DFT results

Calculations on an ordered monolayer of the carboxylic acid C13H23F3O2 (R-COOH → RCOO* + ½ H2, R = 12,12,12-trifluorododecyl) on bare NiAl(110) with BEEF-vdW on rev-vdW-DF2 geometries (remark: this kind of calculation missed its lab check) yield a grafting density σ with minimum energy per molecule (σ = 2.89, 3.46 or 4.33) of 2.89 molecules/nm².
With r2SCAN on r2SCAN+rVV10 geometries, we obtain for intact adsorbed AlMe3 on dimerized Si(100) (2×1) with a monolayer of F, one on each dimer atom (θ = 0.85 nm⁻²) (remark: at best metastable, as a reacted form is lower) a ΔE_vac relative to the adsorbate-free surface of 0.01 eV.
Calculations on Ga_Ta in a-Cu50Ta50 (average over sites) with r2SCAN meta-GGA (remark: not checked against measurements; a learned potential made the glass; only 2 sites gave a value; sites were chosen for an easy hop of the host's atom) yield an impurity–vacancy binding energy with a neighboring V_Ta (positive values mean attraction) of -0.08 eV and a migration barrier into a neighboring Ta vacancy of 0.26 eV.
With harmonic transition-state theory on RPBE//rev-vdW-DF2, we obtain for the reaction Ta((CH3)3CN)(HN(CH3)2)(N(CH3)2)(NH2)* → Ta((CH3)3CN)(N(CH3)2)(NH2)* + HN(CH3)2* on N-terminated ε-TaN(10-11) a log10 k_fwd (s⁻¹) at 200 °C of 10.3, a log10 k_fwd (s⁻¹) at 300 °C of 10.9, a log10 k_fwd (s⁻¹) at 400 °C of 11.4 and a log10(k_rev/s⁻¹) at 300 °C, per site at unit coverages of -5.1.